DFT results

Q: What does B3LYP-D4/C-PCM with 12 explicit outer waters give for [Ga(HO2)(OH)(H2O)4]+ (solvent: water) (octahedral, singlet, ligand bound by 1 O, protonated at O; ligand, in any protonation state: peroxide)?
A: The Ga–O(ligand) distance (mean) is 1.986 Å, the ⟨r(Ga–O_OH)⟩ is 1.897 Å, the ⟨r(Ga–OH2)⟩ is 2.054 Å, the number of H-bonds donated by the solute to the outer waters is 9 and the number of HOH···solute hydrogen bonds from the outer waters is 4.